## a-InGaZnO4 (low density, 5.53 g/cc), In atom (neighbours O at 2.10, 2.11, 2.11, 2.15 and 2.23 Å; nearest metal Zn at 3.03 Å; 5.03 Å from the defect) at an O vacancy (charge +1; the missing O was bonded to 3 In and 1 Ga; nearest metals In at 1.8 Å, Ga at 2.0 Å, In at 2.5 Å, In at 2.6 Å and Zn at 3.2 Å)
r²SCAN results
remark: a learned potential made the glass; this form is never the stable one in HSE06
l = 0 component of the spin population in the atom's PAW augmentation sphere: 0.005 electrons
p-orbital spin population in the atom's PAW sphere: 0.003 electrons
l = 2 spin population in the atom's PAW augmentation sphere: 0.001 electrons